Simulation summary

According to r2SCAN+rVV10, a metal-ferroelectric-metal stack of (111)-oriented Pca2_1 ZrO₂ and Ir(111) electrodes at zero bias (6 cation planes thick, fcc Ir strained to fit the film, abrupt single-domain model, polarization counted from cubic fluorite, planes counted from the interface that the polarization points away from) (remark: not checked against measurements) has a plane-resolved DOS at E = EF in cation plane no. 1 of 0.040 per eV per cation, a plane-resolved DOS at E = EF in cation plane no. 2 of 0.0023 per eV per cation, a plane-resolved DOS at E = EF in cation plane no. 3 of 0.00012 per eV per cation, a plane-resolved DOS at E = EF in cation plane no. 4 of 0.00015 per eV per cation, a plane-resolved DOS at E = EF in cation plane no. 5 of 0.0027 per eV per cation and a plane-resolved DOS at E = EF in cation plane no. 6 of 0.053 per eV per cation.

According to r2SCAN, an In atom (bonded to 5 O; 3.03 Å from the defect) at interstitial H (charge -1; as H on metal; nearest metals Zn at 1.7 Å, In at 1.9 Å, In at 2.6 Å, Zn at 2.7 Å and In at 3.0 Å) in amorphous multicomponent oxide with In, Ga and Zn cations in a mole ratio of 2:1:1 (remark: such values missed their lab check, which had only other elements; a learned potential made the glass; usually not the lowest form at this charge) has a C_Q (e²qQ/h) of ¹¹⁵In of 208 MHz and an EFG asymmetry parameter η of 0.36.

According to r2SCAN+rVV10//rev-vdW-DF2, the reaction Ti(N(CH3)2)2* + H* → Ti(N(CH3)2)* + HN(CH3)2* on Al-terminated Al3Ti(110) (remark: this method puts whole depositions too far uphill; may include the slab's own magnetism; the program warned about an electronic state) has a reaction energy at infinite separation of the adsorbed species of 0.69 eV.

According to rev-vdW-DF2, the reaction AlCpCl2* → AlCl2* + (Cp)* on Al-terminated θ-CuAl2(001) (remark: this method missed its lab check) has an activation energy from the adsorbed reactant of 0.37 eV and a transition-state energy relative to the gas-phase reactant of -1.38 eV.

According to CCSD(T)//ωB97X-D3(BJ), gaseous RhF(CO)2 (name: dicarbonylfluororhodium) (remark: not checked against measurements) has a VIE of 9.77 eV, an adiabatic ionisation energy of 9.56 eV, a vertical first electron affinity of 1.54 eV, an adiabatic electron affinity (AEA) of 2.03 eV and a first VDE of the corresponding monoanion of 2.54 eV.

At the HSE06-D3//r2SCAN+rVV10 level, GaMe3 adsorbed on Si(111), with one H on each top Si atom (coverage 0.87 per nm², intact) (remark: not checked against measurements) shows an adsorption energy, defined as E(adsorbate/surface) − E(surface) − E(free adsorbate) of -0.50 eV.

According to RPBE//rev-vdW-DF2, the conversion of adsorbed Ir(CH₂CHCH₂) and adsorbed oxygen into adsorbed Ir(CH₂CHCH) and adsorbed OH on Ir(111) (remark: this method puts whole depositions too far uphill) has a reaction energy at infinite separation of the adsorbed species of 0.79 eV.

According to DD-r2SCAN, a missing Y atom in cubic Y₂O₃ (Ia3̄) (ground-state structure at each charge state q) (remark: not checked against measurements) has a relaxation volume for q = -3, EF at the VBM of 13.8 Å3, a defect relaxation volume in charge state -3 at EF = E_CBM of -0.2 Å3, a formation energy shift per percent of tensile biaxial (001) strain, q = -3, at EF = EV of -135 meV/%, a lowest slope of formation energy vs. tensile strain among defect orientations, uniaxial stress along [110], charge -3, Fermi level at the valence band maximum of -102 meV/% and a maximum strain derivative of the defect formation energy over orientations, uniaxial tension along [110], charge state -3, Fermi level at the VBM of -8 meV/%.

According to HSE06 on r2SCAN+rVV10 geometries, HfO₂ in the polar orthorhombic Pca2_1 structure with Ce replacing 6.25% of the cations, the dopants filling adjacent (001) cation planes of the polar phase in turn (polar–spacer layer exchange pathway, uniform ferroelectric switching in a Hf₃₀Ce₂O₆₄ supercell at zero stress) (remark: not checked against measurements; may be too low, as this method's own top may lie elsewhere; another path to the same state is lower) has an energy barrier for polarization reversal of 39.3 meV per formula unit.

According to HISS, an O vacancy with 2 La substituting for 2 neighboring Hf near the a-HfO₂/a-In₂O₃ interface (depth in a-HfO₂ = 1.0 Å, relative to interface 1) (remark: one site in one model; shallow levels aren't counted) has a thermodynamically stable charge state with EF at the valence band maximum of amorphous In₂O₃ of 2 e and an equilibrium charge state at EF = EC in a-In₂O₃ of 0.00 e.

According to PBE0-D3(BJ), gaseous Cr(PF3)6 has a Cr-P bond distance, center to ligand of 2.191 angstrom, an IAO net atomic charge on the central chromium atom of -0.45 e and a Q_Bader of the central Cr of 0.54 e.

According to harmonic transition-state theory on optB88-vdW//rev-vdW-DF2, the ligand dissociation step Al(L)I* → AlI* + L* (L = N,N'-dimethylacetamidinate) on the Al/Co-terminated CoAl(110) slab (Me-amd: N,N'-dimethylacetamidinate) (remark: the same calculation in rev-vdW-DF2 missed its lab check on barriers; the barrier may be far too high, as the path may not begin at the reactant's lowest pose) has a log10 kb (s⁻¹ per site, unit coverages) at 300 °C of 10.4.